Simulation summary

Within r²SCAN, Cu on Si's site at the C core of the basal 30° Shockley partial in SiC in P63mc (4H polytype, Burgers vector 1/3⟨1-100⟩, line along ⟨11-20⟩, glide plane (0001), core structure: glide set, with its core atoms paired along the line, one defect per 12.3 Å of line) (remark: not checked against measurements) is found to have a transition level above the bulk valence band (0/-1, at the core) of 0.85 eV, a transition level above the bulk valence band (+1/0, in the bulk) of 0.02 eV, a transition level above the bulk valence band (0/-1, in the bulk) of 0.97 eV, a transition level above the bulk valence band (-1/-2, in the bulk) of 1.63 eV and a transition level above the bulk valence band (-2/-3, in the bulk) of 2.35 eV. An O atom (bonded to H and C, and to Hf of the surface; donating an H bond to F) of intact adsorbed MeOH on HfO2(-111) (monoclinic, fluorinated, F coverage 18.3 nm⁻²) (adsorbate coverage of 0.76 per nm²) was studied in PBEsol ΔSCF on r2SCAN+rVV10 geometries (remark: not checked against measurements; the surface is metastable, as it has a lower form; a bond of the surface opens), where its core-level O 1s binding-energy shift (relative to O bonded to H and C in gaseous MeOH) equals 0.85 eV. ZrCp(NMe2)3 adsorbed on amorphous SiO2 with 4.1 Si-CH3 per nm² (undissociated, 0.69 molecules/nm²) was studied in HSE06-D3//r2SCAN+rVV10 (remark: not checked against measurements; one small patch, and a learned potential made the glass), where its adsorption energy (negative if bound) equals -0.91 eV. An O atom (bonded to 1 Ga and 3 Zn; 3.11 Å from the defect) at an O vacancy (charge 0; the missing O was bonded to 2 Ga and 1 Zn; nearest metals Ga at 1.4 Å, Zn at 1.8 Å, Ga at 2.1 Å, Ga at 3.3 Å and Zn at 3.3 Å) in amorphous Ga-Zn mixed oxide with a molar Ga-to-Zn ratio of 1:1 was studied in HSE06 on r2SCAN geometries (remark: such values missed their lab check; a learned potential made the glass), where its quadrupole coupling C_Q of ¹⁷O equals -3.66 MHz. Within r2SCAN+rVV10//rev-vdW-DF2, CH3CH2NHCH3 on the mixed nickel/silicon-terminated NiSi (111) surface (remark: the same calculation in rev-vdW-DF2 missed its lab check on binding energies) is found to have a harmonic free energy of adsorption at 10 Pa (200 °C) of -0.45 eV, a harmonic free energy of adsorption at 10 Pa (300 °C) of -0.19 eV and a harmonic free energy of adsorption at 10 Pa (400 °C) of 0.07 eV. An In atom (with a share of the trapped electrons; neighbours O at 2.13, 2.20, 2.23, 2.35 and 2.46 Å; nearest metal Ga at 2.72 Å; 3.21 Å from the defect) at interstitial H (charge -1; as a hydroxyl; nearest metals Ga at 2.6 Å, Ga at 2.6 Å, Zn at 3.1 Å, Zn at 3.1 Å and Zn at 3.2 Å) in InGaZnO4 (amorphous, quench rate = 3 K/ps) was studied in HSE06 on r2SCAN geometries (remark: such values missed their lab check, which had only other elements; a learned potential made the glass; metals trap two of the electrons, and in HSE06 such forms are almost never as stable as charge +1; includes a lasting rearrangement of the glass), where its quadrupole coupling C_Q of ¹¹⁵In equals -211 MHz and its field-gradient asymmetry η equals 0.62. F on O's site in amorphous In-Ga-Zn oxide (In:Ga:Zn = 10:1:1) (at an O site originally bonded to Ga at 1.87 Å, In at 2.19 Å, In at 2.31 Å) was studied in HSE (remark: a learned potential made the glass; not checked against measurements; one site in one model; includes a lasting rearrangement of the glass), where its transition level below conduction band (+1/-1) equals -1.43 eV. Within BEEF-vdW on rescaled rev-vdW-DF2 geometries, N/Cu(100) (1.7 N/nm², most stable site) (remark: the same calculation in rev-vdW-DF2 missed its lab check on pure metals) is found to have an adsorption energy (N taken from gaseous NH3 minus 3/2 H2, negative if exothermic) of 1.65 eV. Within r2SCAN-D4//ωB97X-D3(BJ), gaseous ZrClBr3 (name: tribromochlorozirconium) is found to have a vertical ionization energy of 10.31 eV. Within ωB97M-V/SMD//B3LYP-D4, Hf-O bond breaking by OH⁻(aq) in HfO2 modeled as a Hf(OH)3-OHf(OH)3 cluster (3 additional explicit water molecules, 1 M etchant, hydrolysis) (remark: this method missed its lab check; includes the metal's uptake of water; the metal may hold too few waters; forms with a further bridge, which can be much lower, were left out) is found to have a Gibbs energy of the reactant complex relative to the separated reactants (25 °C) of -151.1 kJ/mol, a Gibbs energy of the transition state relative to the separated reactants (Hf-O breaks, 25 °C) of -95.5 kJ/mol and a Gibbs energy of the product complex relative to the separated reactants (25 °C) of -96.2 kJ/mol. Within optB88-vdW//rev-vdW-DF2, the reaction Mo(NH)(CO)2* → MoN(CO)2* + H* on Mo/N-terminated β-Mo2N(001) (remark: this method puts whole depositions too far uphill) is found to have a reaction energy (each species adsorbed separately) of 0.07 eV. Within optB88-vdW on rev-vdW-DF2 geometries, an ordered monolayer of the amine C12H27N (R-NH2 → RNH2*, R = dodecyl) on bare monoclinic WO3(001) substrate (surface density 3.69 molecules per nm², 2 in each cell) (remark: this kind of calculation missed its lab check; such changes were mostly too negative) is found to have a change in work function on coating (the step in the vacuum level, with no band bending) of -1.99 eV. Within PBEsol ΔSCF on r2SCAN+rVV10 geometries, a surface Mo atom (bonded to O and 10 Mo, and to N of the adsorbate; 1.1 Å below the adsorbate-free surface's top heavy atom; one of 2 alike) beside intact adsorbed Zr(NMe2)4 on Mo(110), with half a layer of O in threefold hollows (2×1) (coverage 0.89 per nm²) (remark: its lab check passed, but had no case like this; partly dissociated, with a bond stretched by over 18%) is found to have a core-level Mo 3d5/2 binding energy (from the Fermi level, calibrated to one measured line) of 228.13 eV and a core-level Mo 3d5/2 binding-energy shift (relative to the substrate's own line) of 0.24 eV. Within rev-vdW-DF2, the reaction CH3CH2CH2CH* → CH3CH2CH2C* + H* on Si-terminated ZrSi2(021) (axes c < a < b) is found to have a C-H distance in the transition state (breaking bond) of 1.60 Å, a magnitude of the transition state's imaginary frequency (rigid slab) of 1083 cm-1, a net Bader charge on the adsorbate in the transition state of -1.45 e and a zero-point correction to the forward barrier of -0.14 eV. Within RPBE//r2SCAN+rVV10, the reaction Hf(acac)2* + F* + Hacac(g) → Hf(acac)3* + HF(g) at a top Hf atom (originally bonded to already come out onto the surface, 6.3 Å from its site, and has 6 F) on m-HfO2(-111) fluorinated to 18.3 F per nm² (reconstructed surface, 1.31 nm² cell) (remark: not checked against measurements; crowded by its periodic images; the surface has many rebuilt forms, and lower ones may exist; the surface is metastable, as it has a lower form) is found to have a reaction energy of the ligand's uptake of 0.99 eV. The point defect H_i in α-Ga2O3 (charge state +1, free-carrier scattering neglected, defect concentration 1 × 10²⁰ cm⁻³) was studied in HSE06 (partly with r2SCAN force constants) + T-matrix and Boltzmann transport (remark: the same calculation in r2SCAN missed its lab check on dopants that give free carriers; the defect's scattering is probably a little low), where its mean phonon-defect scattering rate (1.5 THz) equals 0.74 ns⁻¹, its mean phonon-defect scattering rate (2 THz) equals 2.8 ns⁻¹, its mean phonon-defect scattering rate (3 THz) equals 31 ns⁻¹, its mean phonon-defect scattering rate (4 THz) equals 48 ns⁻¹, its mean phonon-defect scattering rate (6 THz) equals 42 ns⁻¹ and its mean phonon-defect scattering rate (8 THz) equals 83 ns⁻¹. the gas-phase dissociative ionization e⁻ + Se(iPr)2 → Se(iPr)⁺ + iPr + 2 e⁻ was studied in B2GP-PLYP-D3(BJ)//ωB97X-D3(BJ) (remark: not checked against measurements), where its thermochemical threshold energy at 0 K equals 10.99 eV. Within rev-vdW-DF2, SiH2CH2CHCH2 adsorbed on Si-terminated IrSi(011) (axes b < a < c) is found to have a net Bader charge on the adsorbate of -0.16 e, a work function change on adsorption (one adsorbate per 1.57 nm²) of -0.34 eV and a highest harmonic wavenumber of the adsorbate of 3012 cm-1. The reaction SiH4(g) → SiH3* + H* (dissociative adsorption; SiH3 goes to the P atom and H to the Ge atom) at the two atoms of one dimer (bare Ge and bare P) on clean (001) surface of germanium with 2×1 periodicity (slab model with a 2.56 nm² lateral cell) was studied in rev-vdW-DF2//r2SCAN+rVV10 (remark: not checked against measurements), where its adsorption energy before reaction (negative if bound) equals -0.30 eV and its reaction energy (from the separated reactants to the product) equals -1.10 eV. an unsupported (100) thin film of brookite-phase TiO2 with 6 cation layers (planes indexed using lattice constants 9.2, 5.4, 5.1 Å, after adsorption of 3 H2O on each face of the 28 Å² cell) was studied in r2SCAN+rVV10 (remark: not checked against measurements), where its effective coordination number in cation layer 1 (counted from the surface, mean of both faces) equals 5.4, its effective coordination number in cation layer 2 (counted from the surface, mean of both faces) equals 5.9 and its effective coordination number in cation layer 3 (counted from the surface, mean of both faces) equals 5.8. Within r²SCAN, substitutional Ru on the Au site at the (111) intrinsic stacking fault in Au in Fm-3m (remark: this method missed its lab check) is found to have a change in the fault energy per 1% of sites (estimated for a dilute random solution) of 6.9 mJ/m². Within rev-vdW-DF2, the decomposition of adsorbed CH2N to adsorbed CH2 and adsorbed N on silicon-terminated TiSi(210) (indexed with b < c < a) is found to have a C-N distance in the transition state (breaking bond) of 2.00 Å, a magnitude of the transition state's imaginary frequency (rigid slab) of 500 cm-1, a net Bader charge on the adsorbate in the transition state of -1.88 e and a zero-point correction to the forward barrier of -0.10 eV. the elementary step AlCl3* + ScI3* → AlCl3I* + ScI2* on Al/Sc-terminated Al3Sc(111) was studied in harmonic transition-state theory on optB88-vdW//rev-vdW-DF2 (remark: the same calculation in rev-vdW-DF2 missed its lab check on barriers; only an estimate, as no saddle converged; further bonds break past the saddle), where its log10 of the forward rate constant in s⁻¹ (200 °C, per site at unit coverages) equals -1.0, its log10 of the forward rate constant in s⁻¹ (300 °C, per site at unit coverages) equals 1.5, its log10 of the forward rate constant in s⁻¹ (400 °C, per site at unit coverages) equals 3.2 and its log10 of the backward rate constant in s⁻¹ (300 °C, per site at unit coverages) equals 13.1. Within transition-state theory on optB88-vdW//r2SCAN+rVV10 (no better than guessing on published processes), the initial uptake of tricarbonyl(trimethylenemethane)ruthenium after the inhibitor thiophene (100 Pa; a layer with a one-molecule gap in each cell wherever it stays) on bare Ru(0001) versus methylated amorphous SiO2 (a model of SiOCH), with 2.8 Si-CH3 and 1.4 OH per nm² (precursor at 10 Pa) (remark: r2SCAN+rVV10 missed its lab check on sticking probabilities; first steps on ideal surfaces, not a film's selectivity; one patch of a glass that a learned potential made; the slab may have a lower form; this approach missed its lab check on selectivity; uptake on Ru(0001) is rough; uptake on SiOCH may be too low) is found to have a log10 of the uptake rate on Ru(0001) over that on SiOCH (150 °C) of 7.3.